Computed values

We ran r2SCAN on HSE06 geometries on a native Si interstitial in beta-Si3N4 (P6_3/m) (charge +3, spin 1/2, about Cs symmetry, nucleus: N with 3 Si at 1.74 Å, 3.36 Å from the atom with the most spin) (remark: in a test radical the isotropic part was over 25% off the all-electron value) and found that its ¹⁴N isotropic hyperfine coupling constant is 3.68 MHz and its b(¹⁴N) in A∥ = a + 2b is 1.97 MHz.
We ran r²SCAN on an In atom (bonded to 6 O; 2.97 Å from the defect) at interstitial H (charge -1; as H on metal; nearest metals Ga at 1.8 Å, In at 2.0 Å, Ga at 2.9 Å, In at 2.9 Å and In at 3.0 Å) in a-InGaZnO4 (remark: not checked against measurements; a learned potential made the glass; usually not the lowest form at this charge; without the cell's charged background, about 0.2 eV higher per unit of positive charge; with the core hole its sign may differ) and found that its In 1s BE shift (initial state only) vs. mean In BE of the defect-free film is 0.17 eV and its initial-state chemical shift of the In 1s XPS binding energy from the same atom's defect-free value is -0.13 eV.